[GW (G0W0@PBE)] trigonal Mg2STe (#156), ε_biax = +1.2% in the (11-20) plane: theoretical band gap = 2.54 eV
[GW (G0W0@PBE)] Rb2TaNbO6 (Fm-3m): theoretical band gap = 2.59 eV